{"compound": "H-free a-SiO_xC_y with 9 at.% C (cell composition Si42C10O64)", "system": "one Kr atom, site of lowest insertion energy in one supercell, nearest atom of the unperturbed glass 3.48 Å from its center, tightest contact Kr–O 3.49 Å, thermal motion neglected", "method": "r2SCAN+rVV10", "remark": "the glass is a bond-switching model", "ω_harm of the guest (highest mode, fixed host) [cm⁻¹]": 50, "harmonic vibrational frequency of the guest's 2nd highest mode with the glass atoms frozen [cm⁻¹]": 40, "harmonic vibrational frequency of the guest's 3rd highest mode with the glass atoms frozen [cm⁻¹]": 30}
{"compound": "the transition state of the gas-phase reaction Ru(C2H5)Cp(CO) + C6H5OH → RuH(OC6H5)(C2H5)Cp(CO)", "system": "singlet path; second reactant: a molecular model of a phenolic hydroxyl; surface modeled: an oxidised carbon mask, or a resist", "method": "ωB97X-D3(BJ)", "abs(ν_imag) [cm⁻¹]": 1074, "net Hirshfeld charge on the first reactant moiety [e]": 0.22}
{"compound": "4H-SiC(0001) slab with every top-layer silicon atom terminated by one hydrogen atom", "system": "reaction Si-H* + HfCl4 → Si-HfCl3* + HCl, at a gas pressure of 10 Pa, in a 0.98 nm² simulation cell", "method": "transition-state theory on HSE06-D3(BJ)//r2SCAN+rVV10", "remark": "r2SCAN+rVV10 missed its lab check on sticking probabilities; on the hexagonally stacked one of this polytype's two terraces; with estimated vibrations", "log10 of the first-order rate constant for reaction of the adsorbed species, in s⁻¹, at 250 °C": -13.1}
{"compound": "CCC adsorbed on Ru(10-15)", "method": "rev-vdW-DF2", "Bader charge on the adsorbate (net) [e]": -1.09, "work function change upon adsorption at one adsorbate per 1.35 nm² [eV]": 0.16, "top harmonic vibrational frequency of the adsorbed species [cm⁻¹]": 1579}
{"compound": "wurtzite InN", "space_group": "P63mc", "system": "Ce on In's site", "method": "HSE06 + a hydrogenic model with r2SCAN's band mass", "remark": "an unsure finite-size correction; less sure for a partly filled d or f shell; this method missed its lab check", "charge-state transition level (1+/0) referenced to the VBM [eV]": 0.68, "charge-state transition level (1+/0) under the CBM [eV]": 0.00}
{"compound": "amorphous In-Ga-Zn-O (In:Ga:Zn = 3:1:1)", "system": "Zn atom (bonded to 4 O; 1.84 Å from the defect) at an O vacancy (charge 0; the missing O was bonded to 2 In and 1 Zn; nearest metals In at 1.7 Å, Zn at 1.8 Å, In at 1.9 Å, In at 3.3 Å and Zn at 3.3 Å)", "method": "LAK on r2SCAN geometries", "remark": "such values missed their lab check; a learned potential made the glass; it may ionize in a larger cell; includes a lasting rearrangement of the glass", "⁶⁷Zn C_Q [MHz]": 24.2}
{"compound": "amorphous In-Zn-O with In:Zn = 2:1", "system": "In atom (neighbours O at 2.03, 2.05, 2.09, 2.18 and 2.30 Å; nearest metal In at 3.13 Å; 3.71 Å from the defect) at an O vacancy (charge +1; the missing O was bonded to 1 In and 2 Zn; nearest metals Zn at 1.8 Å, In at 2.1 Å, Zn at 2.5 Å, In at 3.5 Å and In at 3.5 Å)", "method": "HSE06 on r2SCAN geometries", "remark": "not checked against measurements; a learned potential made the glass; this method's Ga and In couplings were 30 to 70% too small in two measured radicals; the isotropic part lacks core polarization; this form is never the stable one in HSE06", "isotropic hyperfine parameter a for In-115 [MHz]": -26.6, "principal value of A(¹¹⁵In) with the smallest magnitude [MHz]": -25.9, "A_mid(¹¹⁵In) (hyperfine principal value of intermediate magnitude) [MHz]": -26.2, "largest-magnitude principal value of the ¹¹⁵In hyperfine tensor [MHz]": -27.7}
{"compound": "gas-phase dissociative electron attachment e⁻ + Ti(NMe2) → Ti⁻ + NMe2", "method": "PBE0-D3(BJ)//ωB97X-D3(BJ)", "remark": "not checked against measurements; a ground state's spin is unsure", "thermodynamic energy threshold E_thr at 0 K [eV]": 2.71}
{"compound": "c-In2O3", "system": "indium vacancy next to magnesium on the indium site, charge -1, spin 1/2, on the In site with 6 O at a mean 2.18 Å and the In site with 6 O at a mean 2.19 Å, about C1 symmetry, nucleus: Mg with 5 O at 2.05 to 2.15 Å, part of the defect, 2.52 Å from the atom with the most spin", "method": "HSE", "remark": "the isotropic part lacks core polarization", "²⁵Mg isotropic hyperfine coupling constant [MHz]": 0.46, "dipolar hyperfine constant b(²⁵Mg) with A∥ = a + 2b [MHz]": -0.20}
{"compound": "solid W(C4H6)3 (C4H6 has SMILES C=CC=C)", "system": "ordered model of a disordered molecular solid, space group P63/m, 2 formula units in the primitive cell, assumed isostructural with the molybdenum analog", "method": "r2SCAN-D4//rev-vdW-DF2", "remark": "the same calculation in rev-vdW-DF2 missed its lab check on differences between like compounds", "static-lattice sublimation energy [kJ/mol]": 85.7, "molar sublimation enthalpy Δ_subH_m(298 K) [kJ/mol]": 80.9, "D4 contribution to ΔE_sub (static) [kJ/mol]": 58.6}
{"compound": "CH3-covered Si-terminated tetragonal MoSi2(112)", "system": "surface cell area 1.24 nm²", "method": "r2SCAN+rVV10//rev-vdW-DF2", "remark": "not checked against measurements", "adsorption energy per adsorbate averaged over the adlayer, 0.8 per square nanometre, negative if bound [eV]": -2.80, "adsorption energy per adsorbate averaged over the adlayer, 3.2 per square nanometre, negative if bound [eV]": -2.67, "adsorption energy per adsorbate averaged over the adlayer, 4.8 per square nanometre, negative if bound [eV]": -2.58}
{"compound": "pristine (0001) facet of α-phase Al2O3", "system": "N atom (bonded to 2 H and C, and to Al of the surface) of intact adsorbed aniline, at a coverage of 0.73/nm²", "method": "r2SCAN+rVV10", "nitrogen–hydrogen bond length [Å]": 1.02, "nitrogen–carbon bond length [Å]": 1.44, "N–Al bond length to the surface [Å]": 2.03, "perpendicular height above the outermost heavy atom of the adsorbate-free substrate [Å]": 2.3}